First-principles data

With DFT (PBEsol), we obtain for In2GeSiO7 [Cm, #8] (+1.5% strain applied along the [100] axis) a maximum first-shell bond length around oxygen of 1.757 Å and a strain averaged over the two transverse directions of -0.479 %. With DFT (PBE), we obtain for Li2MnNbO4 [Imma, #74] ((010)-plane biaxial strain: +0.75%) a maximum first-shell bond length around oxygen of 2.283 Å and a lattice strain Δd/d0 of the (010) planes of -0.515 %. With DFT (PBEsol), we obtain for ZnNi2O4 [Imma] (-2.25% uniaxial strain along [100]) a maximum first-shell bond length around oxygen of 2.050 Å and a strain averaged over the two transverse directions of 0.860 %. With r2SCAN meta-GGA, we obtain for HfGeSi2O8 [Pmmm] (at 10 GPa) a maximum first-shell bond length around oxygen of 1.951 Å and a volume change of -3.480 %. With DFT-LDA, we obtain for NaLaTi2O6 [Pmm2] (at 10 GPa) a maximum first-shell bond length around oxygen of 1.983 Å and a volume change of -4.306 %. With DFT (PBEsol), we obtain for HfZrTi2O8 [Pm, #6] (+3% strain applied along the [010] axis) a maximum first-shell bond length around oxygen of 2.325 Å and a strain averaged over the two transverse directions of -0.613 %. Calculations on SnSi3O8 [Cmmm, #65] with r2SCAN meta-GGA yield a maximum first-shell bond length around oxygen of 2.173 Å. With r2SCAN meta-GGA, we obtain for W3MoO12 [Cm] (at 10 GPa) a maximum first-shell bond length around oxygen of 1.953 Å and a volume change of -5.122 %. Calculations on MgZnO2 [Pmc21, #26] with DFT (PBEsol) yield a maximum first-shell bond length around oxygen of 1.984 Å. Calculations on silicon(IV) oxide (SiO2) [Ima2, #46] ((100)-plane biaxial strain: +1.5%) with DFT (PBEsol) yield a maximum first-shell bond length around oxygen of 1.622 Å and a lattice strain Δd/d0 of the (100) planes of -1.438 %. Calculations on brookite titanium(IV) oxide [Pbca, #61] (-3% strain applied along the [001] axis) with DFT (PBE) yield a maximum first-shell bond length around oxygen of 2.061 Å and a strain averaged over the two transverse directions of 1.006 %. With DFT (PBEsol), we obtain for WRuO4 [Cmmm, #65] ((100)-plane biaxial strain: -1.5%) a maximum first-shell bond length around oxygen of 2.009 Å and a lattice strain Δd/d0 of the (100) planes of 0.558 %. Calculations on La-123 (LaBCO) ((001)-plane biaxial strain: -1.6%) with DFT (PBEsol) yield a maximum first-shell bond length around oxygen of 1.943 Å and a lattice strain Δd/d0 of the (001) planes of 1.375 %. With DFT (PBE), we obtain for GaAlO3 [Cm, #8] ((100)-plane biaxial strain: -1%) a maximum first-shell bond length around oxygen of 2.094 Å and a lattice strain Δd/d0 of the (100) planes of 1.143 %. With DFT (PBEsol), we obtain for TaNbO5 [Pmc21] (-4.5% uniaxial strain along [100]) a maximum first-shell bond length around oxygen of 2.144 Å and a strain averaged over the two transverse directions of 1.017 %. With DFT (PBEsol), we obtain for B-phase vanadium(IV) oxide (-3% strain applied along the [100] axis) a maximum first-shell bond length around oxygen of 2.327 Å and a strain averaged over the two transverse directions of 1.050 %. Calculations on zirconium titanate (ZrTiO4) [Cm, #8] (+1.6% strain applied along the [010] axis) with DFT (PBEsol) yield a maximum first-shell bond length around oxygen of 2.289 Å and a strain averaged over the two transverse directions of -0.416 %. Calculations on SnSiO4 [C2, #5] (at a pressure of 4 GPa) with DFT (PBEsol) yield a maximum first-shell bond length around oxygen of 1.900 Å and a volume change of -16.60 %. Calculations on Fe2WMoO8 [P2, #3] ((010)-plane biaxial strain: +1.6%) with DFT (PBE) yield a maximum first-shell bond length around oxygen of 2.158 Å and a lattice strain Δd/d0 of the (010) planes of -1.537 %. Calculations on olivine-type LiCdPO4 (-1.5% strain applied along the [100] axis) with DFT (PBEsol) yield a maximum first-shell bond length around oxygen of 1.568 Å and a strain averaged over the two transverse directions of 0.465 %. With r2SCAN meta-GGA, we obtain for Sn2ZrTiO6 [Pmm2, #25] (+3% strain applied along the [010] axis) a maximum first-shell bond length around oxygen of 2.168 Å and a strain averaged over the two transverse directions of -1.203 %. With r2SCAN meta-GGA, we obtain for MgGeO3 [Cm] (-0.5% uniaxial strain along [100]) (remark: doubtful: the result may have an error that comes from the set-up or the analysis) a maximum first-shell bond length around oxygen of 2.140 Å. With r2SCAN meta-GGA, we obtain for Pb2ZrSnO6 [Amm2, #38] ((100)-plane biaxial strain: -1%) a maximum first-shell bond length around oxygen of 2.141 Å and a lattice strain Δd/d0 of the (100) planes of 0.635 %. Calculations on BeCo2O3 [Imm2, #44] ((001)-plane biaxial strain: -3%) with DFT (PBE) yield a maximum first-shell bond length around oxygen of 1.687 Å and a lattice strain Δd/d0 of the (001) planes of 4.218 %. Calculations on Fe3Ni3O8 [Imm2] (+1.6% uniaxial strain along [001]) with DFT (PBEsol) (remark: doubtful) yield a maximum first-shell bond length around oxygen of 2.010 Å and a strain averaged over the two transverse directions of -0.641 %. Calculations on GeSi3O8 [C2/m, #12] (at a pressure of 4 GPa) with DFT (PBEsol) yield a maximum first-shell bond length around oxygen of 1.884 Å and a volume change of -1.406 %. With r2SCAN meta-GGA, we obtain for hafnium titanate (HfTiO4) [P21, #4] (+1% strain applied along the [001] axis) a maximum first-shell bond length around oxygen of 2.228 Å and a strain averaged over the two transverse directions of -0.195 %. With DFT (PBEsol), we obtain for Sn2GeSiO8 [P2/m, #10] ((001)-plane biaxial strain: +4.5%) a maximum first-shell bond length around oxygen of 2.296 Å and a lattice strain Δd/d0 of the (001) planes of -4.930 %. Calculations on IrWO5 [Amm2, #38] (+2% strain applied along the [010] axis) with r2SCAN meta-GGA yield a maximum first-shell bond length around oxygen of 2.072 Å and a strain averaged over the two transverse directions of -0.305 %. Calculations on Hf3ZrO8 [Amm2, #38] ((001)-plane biaxial strain: -0.75%) with DFT (PBE) yield a maximum first-shell bond length around oxygen of 2.072 Å and a lattice strain Δd/d0 of the (001) planes of 0.327 %. Calculations on GeSiO4 [Cmmm, #65] ((100)-plane biaxial strain: -0.5%) with DFT (PBE) yield a maximum first-shell bond length around oxygen of 1.944 Å and a lattice strain Δd/d0 of the (100) planes of 0.178 %. Calculations on LiInOTe [Pmm2, #25] with DFT-LDA yield a maximum first-shell bond length around oxygen of 2.113 Å.